Bi_Se (site 3 of 3) in SnHf₂SSe₅ (Cm, no. 8) (1 in 30) was studied in rVV10 (remark: doubtful), where its substitution energy equals 0.76 eV.
Within LDA, CrMgO₃(101̄1) (R3̄, no. 148) (8.2 Å film) is found to have an electron affinity of 4.19 eV.